## CaPtH6 (R-3m)
DFT (r2SCAN) results
energy of formation: -0.46 eV per atom

## Br5CaFeK (#15)
r2SCAN+U+rVV10 results
mean Bader charge (K): 0.87 e
mean Bader charge (Ca): 1.57 e
mean Bader charge (Fe): 1.22 e
mean Bader charge (Br): -0.73 e

## Fe2Al (I41/amd)
DFT (r2SCAN) results
permittivity at 633 nm (ε1): -6.3
permittivity at 633 nm (ε2): 17

## Br5K3Zn (#140)
hybrid DFT (HSE06) results
theoretical least direct gap: 4.89 eV
theoretical band gap with spin-orbit coupling: 4.66 eV

## CaCd5O6 (#12)
hybrid DFT (HSE06) results
theoretical band gap: 1.57 eV

## BiNbSe2 (#166)
DFT (r2SCAN) results
states at the Fermi level per eV per atom of its element (Bi 6s): 0.024
states at the Fermi level per eV per atom of its element (Bi 6p): 0.58
states at the Fermi level per eV per atom of its element (Nb 4d): 1.09
states at the Fermi level per eV per atom of its element (Se 4p): 0.18

## NPdTi2Zr (#123)
DFT (r2SCAN) results
quadrupole coupling size (Ti): 55.2 MHz
highest NQR line (Ti): 11.8 MHz
field gradient Vzz (N): 0.23 ×10²¹ V/m²
field gradient's asymmetry (N): 0.00
quadrupole coupling size (N): 0.116 MHz
highest NQR line (N): 0.087 MHz

## Rh2Sc6Sn (#71)
DFT (r2SCAN) results
electrons per atom (filled shells, Sc 3d): 1.8
band centre from the Fermi level (filled shells, Sc 3d): -1.66 eV
electrons per atom (filled shells, Rh 4d): 8.4
band centre from the Fermi level (filled shells, Rh 4d): -3.02 eV
electrons per atom (filled shells, Sn 5s): 1.4
band centre from the Fermi level (filled shells, Sn 5s): -7.96 eV